monoclinic In$_{5}$Ag$_{12}$Au$_{2}$ in #12, (100) surface plane, film thickness 13.1 Å
functional: r²SCAN
density of states within about 0.2 eV of the Fermi level: 0.326 states/eV per atom

monoclinic MnCrSc$_{2}$CSi$_{2}$ in #8
functional: SevenNet-l3i5 (machine-learned potential)
volume: 14.2 Å³/atom

trigonal Zr$_{5}$Te$_{6}$ in #164, titanium at the zirconium position (site 4 of 4), 1 of 15 replaced
functional: rev-vdW-DF2
density of states within about 0.4 eV of the Fermi level: 0.640 states/eV per atom

orthorhombic Cu$_{2}$MgO$_{3}$ in #59, carbon at the oxygen position (5-fold site), 16.7% C doping
functional: GGA-PBEsol
density of states within about 0.4 eV of the Fermi level: 0.351 states/eV per atom

InSeO3F in P-1
functional: LDA
remark: doubtful: it includes the strain energy of another functional's geometry
formation energy: -1.69 eV/atom

tetragonal Ga$_{2}$Ag$_{4}$LaCa$_{5}$ in #107, long dopant–dopant distance
functional: LDA
density of states within about 0.4 eV of the Fermi level: 0.670 states/eV per atom

orthorhombic Hf$_{2}$PbCaO$_{6}$ in #44, neutral calcium antisite on the lead site, periodic cell with 40 atoms
functional: BLYP
calculated widest gap near the Fermi level: 3.630 eV
calculated gap between filled and empty levels: 3.630 eV

K2TiBr4I2 in C2/m, Nb substituting for Ti, 1 in 4
functional: SOGGA11-X
remark: doubtful
calculated widest gap near the Fermi level: 3.623 eV